hybrid DFT (HSE06) predicts that wurtzite SiGe (space group P63mc) has a ΔE_mix vs. P63/mmc Si and P63/mmc Ge of 17.38 meV per atom.